an extra Li atom in amorphous Ta50C25N25 (relaxed from the largest voids, mean over sites) was studied in RPBE on r2SCAN geometries (remark: not checked against measurements; a learned potential made the glass; the glass settled further at some sites), where its solution energy with respect to elemental bulk Li equals -0.44 eV.
Zr on W's site in W (space group Pm-3n) (the lowest of the inequivalent sites) was studied in optB86b-vdW on r2SCAN geometries (remark: not checked against measurements), where its Zr defect formation energy (reference: elemental bulk Zr) equals 0.30 eV.
Within PBEsol on r2SCAN geometries, Ca on Ta's site in Ta2C (space group P-3m1) (remark: not checked against measurements) is found to have a heat of solution of calcium (references: bulk Ca and bulk Ta) of 3.55 eV.
Within r2SCAN+rVV10 on rescaled r2SCAN geometries, I bound to the Al vacancy in AlIr (space group No. 221) (I with 8 Ir and 6 Al neighbors, incl. vacancy formation, μ_I from HI with H2 released, μ_Al from pure Al) (remark: not checked against measurements; the real crystal is probably full of vacancies, unlike this ideal one) is found to have a dissolution energy neglecting zero-point vibrations of 8.54 eV and a ΔE_sol (with r2SCAN ZPE correction) of 8.55 eV.
Substitutional Fe on the B site in ZrB2 (space group No. 191) (rich limits from the elemental reference phases or the onset of spontaneous vacancy formation, neglecting secondary compound phases) was studied in DFT-r2SCAN (remark: not checked against measurements; may not be converged with the cell's size), where its dissolution energy of Fe from bulk Fe (Zr-rich) equals 2.69 eV and its dissolution energy of Fe from bulk Fe (B-rich) equals 4.28 eV.
Interstitial B in Ru2Al3 (space group I4/mmm) (most stable site, B next to 2 Al and 4 Ru, B taken from B2H6 with release of H2) was studied in DFT-r2SCAN (remark: not checked against measurements), where its dissolution energy neglecting zero-point vibrations equals 1.14 eV and its ZPE-corrected solution energy equals 0.82 eV.
Within DFT-r2SCAN, Ga at a substitutional site in Os (space group No. 194) (remark: not checked against measurements) is found to have a Ga defect formation energy (reference: elemental bulk Ga) of 0.82 eV.
Within optB86b-vdW on r2SCAN geometries, substitutional Ga on the Ir site in IrSi (space group No. 62) (remark: not checked against measurements) is found to have a heat of solution of gallium (references: bulk Ga and bulk Ir) of 1.02 eV.
Pt on Si's site in NbSi2 (space group P6222) (rich limits set by the pure elements or spontaneous vacancies, ignoring other compounds) was studied in DFT-r2SCAN (remark: not checked against measurements), where its dissolution energy of Pt from bulk Pt (Nb-rich) equals 0.04 eV and its dissolution energy of Pt from bulk Pt (Si-rich) equals 0.84 eV.
Substitutional Y on the Ti site in TiC (space group No. 225) was studied in RPBE on r2SCAN geometries (remark: not checked against measurements), where its heat of solution of yttrium (references: bulk Y and bulk Ti) equals 3.22 eV.
Within PBEsol on r2SCAN geometries, substitutional Ca on the Si site in RuSi (space group No. 221) (remark: not checked against measurements; may not be converged with the cell's size) is found to have a heat of solution of calcium (references: bulk Ca and bulk Si) of 1.47 eV.
Within r2SCAN+rVV10 on rescaled r2SCAN geometries, a F interstitial defect in WC (space group No. 187) (energetically preferred site, F with 3 W and 6 C neighbors, referenced to F2 gas) (remark: not checked against measurements) is found to have a dissolution energy neglecting zero-point vibrations of 2.21 eV and a ΔE_sol (with r2SCAN ZPE correction) of 2.30 eV.
In on Zr's site in Zr (space group P63/mmc) was studied in RPBE on r2SCAN geometries (remark: not checked against measurements), where its In defect formation energy (reference: elemental bulk In) equals -0.59 eV.
Within optB86b-vdW on r2SCAN geometries, substitutional Ag on the Rh site in RhSi (space group No. 62) (remark: not checked against measurements) is found to have a heat of solution of silver (references: bulk Ag and bulk Rh) of 2.13 eV.
Within DFT-r2SCAN, substitutional Mn on the Hf site in HfC (space group No. 225) (remark: not checked against measurements) is found to have a heat of solution of manganese (references: bulk Mn and bulk Hf) of 3.65 eV.
One H2O molecule in vitreous Nb2O5 (lowest-energy site in one cell, centered 2.37 Å from the nearest atom of the pristine glass, shortest contact H–O 1.82 Å) was studied in r2SCAN on r2SCAN+rVV10 geometries (remark: not checked against measurements; a learned potential made the glass; for the intact gas, which may also react with the glass), where its ΔE_sol (free gas → dissolved state, negative if exothermic) equals -0.66 eV.